Compound & Case & Functional & Shortest distance from the central lanthanum atom to a ligand chlorine atom [Å] & Longest La–Cl distance from the central atom to a ligand [Å] & r(La-C) [Å] & Smallest ∠(C–La–Cl) [degrees] & θ$_{max}$(C–La–Cl) [degrees] & Smallest angle between two La–Cl bonds at the same La atom [degrees] \\
\hline
gaseous LaCl3(CO)⁻ & doublet, anion of: carbonyltrichlorolanthanum & ωB97X-D3(BJ) & 2.671 & 2.684 & 2.535 & 106 & 110 & 108 \\